Task: estimate the PBEsol result for O on the N site (O(N)) in TaWN2 [#187] (substituted fraction x = 1/18).
Answer: substitution energy E_sub -0.1 eV

Task: estimate the PBEsol result for Ti on the Ta site (Ti(Ta)) in Ta2WRu [#123] (substituted fraction x = 1/16).
Answer: substitution energy E_sub -0.4 eV

Q: What does PET-OMat-S (machine-learned potential) give for Ru on the Co site (Ru(Co)) in RhCo [#187] (substituted fraction x = 1/18)?
A: The substitution energy E_sub is 0.3 eV.

Q: What does SevenNet-0 (machine-learned potential) give for Cl on the O site (Cl(O)) (next to 3 Cd and 1 Zn) in ordered Cd0.5Zn0.5O [#160] (substituted fraction x = 1/14)?
A: The substitution energy E_sub is 1.1 eV.

Task: estimate the AM05 result for Al substituting for Sn in SnGeTe2 [Cm] (1 in 9) (remark: doubtful: it includes the strain energy of another functional's geometry).
Answer: substitution energy E_sub 0.5 eV

Q: What does revPBE give for Se on the F site (Se(F)) in KAuF4 [#140] (substituted fraction x = 1/16) (remark: doubtful: it includes the strain energy of another functional's geometry)?
A: The substitution energy E_sub is 3.4 eV.

Task: estimate the PET-OMAD-S (machine-learned potential) result for Ga on the Si site (Ga(Si)) (next to 3 Si and 1 Sn) in ordered Sn0.125Si0.875 [#215] (substituted fraction x = 1/28).
Answer: substitution energy E_sub 0.1 eV

Q: What does MACE-MPA-0 (machine-learned potential) give for Br on the Se site (Br(Se)) in ordered HgS0.5Se0.5 [#156] (substituted fraction x = 1/9)?
A: The substitution energy E_sub is -0.5 eV.

Q: What does vdW-DF-cx give for P on the Ge site (P(Ge)) (site 3 of 3) in SnSi5Ge6 [#157] (substituted fraction x = 1/18) (remark: doubtful: it includes the strain energy of another functional's geometry)?
A: The substitution energy E_sub is 0.3 eV.

Q: What does PBE give for Ga on the Zn site (Ga(Zn)) (site 1 of 3) in Cd3Zn3S5Te [#156] (substituted fraction x = 1/9) (remark: doubtful: it includes the strain energy of another functional's geometry)?
A: The substitution energy E_sub is 1.1 eV.

Q: What does LDA give for As on the Te site (As(Te)) (site 2 of 6) in HfZrSeTe3 [#156] (substituted fraction x = 1/18) (remark: doubtful: it includes the strain energy of another functional's geometry)?
A: The substitution energy E_sub is 0.8 eV.

Task: estimate the revPBE result for Hg on the Ag site (Hg(Ag)) (site 1 of 4) in Ag2BiO3 [#7] (substituted fraction x = 1/8) (remark: doubtful: it includes the strain energy of another functional's geometry).
Answer: substitution energy E_sub -0.7 eV